Task: estimate the LDA+U result for a 2D slab of Cr1 F6 Ge2 in P-1 (thickness of 2 layers).
Answer: CBM effective mass 1.26 m₀